With rev-vdW-DF2, we obtain for the (11-20) surface of V2CSn MAX phase (P63/mmc) (7.7 Å film) a mean density of states in a window of roughly ±0.2 eV centred on E$_{F}$ of 0.876 states/eV per atom.